Computed values

formula & symmetry & system & method & heat of solution of Fe [eV] & heat of solution of Fe at saturation [eV] & change of volume by one atom of Fe [Å³] \\
\hline
Ta₅B₆ & Cmmm & dilute Fe impurity & DFT (r2SCAN) & 0.72 & 0.86 & -3.6 \\
TaZr₂C₂ & C2/c & dilute Fe impurity & DFT (r2SCAN) & 2.26 & 2.45 & -4.0 \\
Zr₃MgN₄ & I4/mmm & dilute Fe impurity & DFT (r2SCAN) & 0.79 & 0.79 & -0.7 \\
HfZr2N & Cmc21 & dilute Fe solute & DFT (r2SCAN) & 1.58 & 1.94 & -7.7 \\
PdNiSi₂ & Pmc2₁ & dilute Fe impurity & DFT (r2SCAN) & -0.43 & 0.24 & -1.0 \\
ditantalum nitride & P-31m & dilute Fe impurity & DFT (r2SCAN) & 1.61 & 1.61 & -2.7 \\